First-principles data

Q: What does B3LYP-D4/C-PCM with no outer waters give for aqueous-phase [Bi(C2O4)(H2O)6]+ (square antiprismatic, singlet, ligand bound by 2 carboxyl O; ligand, in any protonation state: oxalate)?
A: The minimum Bi–O_carboxyl bond distance is 2.321 Å, the longest bond distance between Bi and a carboxyl O of the ligand is 2.345 Å, the shortest Bi–OH2 bond length is 2.504 Å and the longest Bi–OH2 bond length is 2.704 Å.